{"formula": "cubic La2O3", "case": "Si_i", "xc": "r²SCAN with HSE06 band edges", "remark": "a further charge may be stable; a lower state may be missing", "maximum stable charge state [e]": 4, "lowest stable charge state [e]": 3}